DFT results

| Crystal | Symmetry | Case | Method | Remark | Formation energy [eV] |
|---|---|---|---|---|---|
| YPdAs | P31m, No. 157 | neutral arsenic monovacancy (V$_{\mathrm{As}}$) (next to 3 Pd and 6 Y), 27-atom cell, from the pure elements | r2SCAN meta-GGA | - | 4.41 |
| RhPd$_{4}$ | R$\bar{3}$m, No. 166 | neutral palladium monovacancy (V$_{\mathrm{Pd}}$) (next to 9 Pd and 3 Rh), 35-atom cell, Pd-rich | BEEF-vdW | doubtful: it includes the strain energy of another functional's geometry | 0.86 |
| Sr$_{2}$Cu$_{3}$Al$_{6}$ | P31m, No. 157 | neutral copper monovacancy (V$_{\mathrm{Cu}}$), 33-atom cell, from the pure elements | BEEF-vdW | doubtful: it includes the strain energy of another functional's geometry | 0.97 |
| CoNiW$_{2}$P$_{4}$ | P$\bar{3}$m1, No. 164 | neutral nickel-on-cobalt antisite (Ni$_{\mathrm{Co}}$), 32-atom cell, from the pure elements | GGA-PBEsol | - | 0.28 |
| TaW3Mo2N6 | Cm | neutral Mo vacancy (site 1 of 2), 36-atom cell, from the pure elements | GGA-PBEsol | - | -1.63 |
| Nb$_{5}$WC$_{2}$N$_{4}$ | Imm2, No. 44 | neutral niobium monovacancy (V$_{\mathrm{Nb}}$) (site 3 of 3), 24-atom cell, from the pure elements | r²SCAN+SOC | doubtful: it includes the strain energy of another functional's geometry | 5.24 |
| ordered Cd$_{0.875}$Zn$_{0.125}$S$_{0.625}$Se$_{0.375}$ | P3m1, No. 156 | neutral cadmium self-interstitial (Cd$_{\mathrm{i}}$), 48-atom cell, from the pure elements | r²SCAN+rVV10 | - | 2.14 |
| MoVS$_{3}$Se | Pmm2, No. 25 | neutral sulfur-on-selenium antisite (S$_{\mathrm{Se}}$), 24-atom cell, from the pure elements | mBEEF | doubtful: it includes the strain energy of another functional's geometry | -0.45 |
| Ta$_{2}$NbWS$_{8}$ | P3m1, No. 156 | neutral sulfur monovacancy (V$_{\mathrm{S}}$) (site 8 of 8), 48-atom cell, from the pure elements | PET-OMat-S (machine-learned potential) | doubtful: it includes the strain energy of another functional's geometry | 3.52 |
| TaVSi | P$\bar{6}$2m, No. 189 | neutral hydrogen interstitial defect (H$_{\mathrm{i}}$), 27-atom cell, from the pure elements | r²SCAN+D3(BJ) | doubtful: it includes the strain energy of another functional's geometry | 0.20 |
| CdZn$_{2}$S$_{3}$ | Cm, No. 8 | neutral zinc monovacancy (V$_{\mathrm{Zn}}$) (site 4 of 4), 36-atom cell, from the pure elements | PET-OMat-S+D3(BJ) (machine-learned potential) | - | 3.88 |
| ordered WS$_{0.25}$Te$_{1.75}$ | Pm, No. 6 | neutral sulfur-on-tellurium antisite (S$_{\mathrm{Te}}$) (site 5 of 7), 24-atom cell, from the pure elements | optB88-vdW | doubtful: it includes the strain energy of another functional's geometry | -1.71 |
| V$_{2}$ReMoS$_{8}$ | Pmm2, No. 25 | neutral molybdenum self-interstitial (Mo$_{\mathrm{i}}$), 24-atom cell, from the pure elements | r2SCAN meta-GGA | doubtful: it includes the strain energy of another functional's geometry | 1.82 |
| HfV$_{3}$C$_{4}$ | R$\bar{3}$m, No. 166 | neutral hafnium-on-vanadium antisite (Hf$_{\mathrm{V}}$) (site 2 of 2), 32-atom cell, from the pure elements | HSE06 hybrid DFT | doubtful: it includes the strain energy of another functional's geometry | -0.58 |
| ordered In$_{0.375}$Al$_{0.625}$P$_{0.75}$Sb$_{0.25}$ | Cm, No. 8 | neutral aluminum monovacancy (V$_{\mathrm{Al}}$) (site 5 of 5), 48-atom cell, from the pure elements | r²SCAN+D4+SOC | doubtful: it includes the strain energy of another functional's geometry | 4.77 |
| Ti$_{5}$Si$_{3}$N | P6$_{3}$/mcm, No. 193 | neutral nitrogen-on-silicon antisite (N$_{\mathrm{Si}}$), 36-atom cell, from the pure elements | HSE06 hybrid DFT | doubtful: it includes the strain energy of another functional's geometry | 1.59 |
| TiPtNi$_{3}$Al$_{5}$ | P1, No. 1 | neutral nickel monovacancy (V$_{\mathrm{Ni}}$) (next to 8 Al and 4 Ni), 30-atom cell, from the pure elements | r²SCAN+rVV10 | doubtful: it includes the strain energy of another functional's geometry | 1.32 |
| Au$_{8}$CuIn$_{2}$ | Immm, No. 71 | neutral gold-on-indium antisite (Au$_{\mathrm{In}}$), 33-atom cell, from the pure elements | r²SCAN+SOC | doubtful: it includes the strain energy of another functional's geometry | 0.62 |
| Mg3CdZn3O7 | Cm | neutral Mg vacancy (site 3 of 3), 28-atom cell, from the pure elements | SevenNet-0 (machine-learned potential) | - | 7.80 |
| Y6ScInN8 | P2/m | neutral In-on-Y antisite (site 3 of 4), 32-atom cell, from the pure elements | DFT-LDA | doubtful: it includes the strain energy of another functional's geometry | 4.50 |
| ordered CuIn$_{0.5}$Al$_{0.5}$O$_{2}$ | C2/m, No. 12 | neutral aluminum monovacancy (V$_{\mathrm{Al}}$), 32-atom cell, from the pure elements | GGA-PBEsol | - | 8.69 |
| ordered Zr$_{0.75}$Ti$_{0.25}$N | P$\bar{1}$, No. 2 | neutral titanium monovacancy (V$_{\mathrm{Ti}}$), 32-atom cell, from the pure elements | BEEF-vdW | doubtful: it includes the strain energy of another functional's geometry | 2.36 |
| MgIn2Bi | P4/mmm | neutral Bi vacancy, 32-atom cell, from the pure elements | r2SCAN meta-GGA | - | 0.90 |
| Pt$_{3}$Pd$_{13}$ | Amm2, No. 38 | neutral platinum-on-palladium antisite (Pt$_{\mathrm{Pd}}$) (site 7 of 7), 32-atom cell, Pt-rich | SOGGA11 | doubtful: it includes the strain energy of another functional's geometry | -0.05 |
| Sr$_{3}$Au$_{2}$Sn$_{2}$ | C2/m, No. 12 | neutral tin monovacancy (V$_{\mathrm{Sn}}$), 28-atom cell, from the pure elements | PET-OMat-S (machine-learned potential) | - | 1.22 |
| NiGaSn | F$\bar{4}$3m, No. 216 | neutral tin self-interstitial (Sn$_{\mathrm{i}}$), 24-atom cell, from the pure elements | DFT-LDA | doubtful: it includes the strain energy of another functional's geometry | 2.26 |
| HfMoFe$_{4}$ | F$\bar{4}$3m, No. 216 | neutral molybdenum monovacancy (V$_{\mathrm{Mo}}$), 24-atom cell, from the pure elements | DFT-LDA | doubtful: it includes the strain energy of another functional's geometry | 2.64 |
| BaMg$_{6}$Sn$_{2}$ | P4/mmm, No. 123 | neutral tin monovacancy (V$_{\mathrm{Sn}}$), 36-atom cell, from the pure elements | r²SCAN+SOC | - | 1.59 |
| RbKZnGe | Amm2, No. 38 | neutral germanium monovacancy (V$_{\mathrm{Ge}}$) (site 1 of 2), 32-atom cell, from the pure elements | AM05 | doubtful: it includes the strain energy of another functional's geometry | 2.13 |
| ordered Cd$_{0.75}$Zn$_{0.25}$S$_{0.75}$Te$_{0.25}$ | P1, No. 1 | neutral tellurium monovacancy (V$_{\mathrm{Te}}$) (next to 2 Cd and 2 Zn), 32-atom cell, from the pure elements | HSE06 hybrid DFT | doubtful: it includes the strain energy of another functional's geometry | 2.67 |
| ScGaAlN$_{3}$ | Cmc2$_{1}$, No. 36 | neutral scandium-on-aluminum antisite (Sc$_{\mathrm{Al}}$), 24-atom cell, from the pure elements | HSE06 hybrid DFT | doubtful: it includes the strain energy of another functional's geometry | -0.23 |
| LuScHfO$_{5}$ | Cmc2$_{1}$, No. 36 | neutral hafnium-on-scandium antisite (Hf$_{\mathrm{Sc}}$), 32-atom cell, from the pure elements | optPBE-vdW | doubtful: it includes the strain energy of another functional's geometry | 2.24 |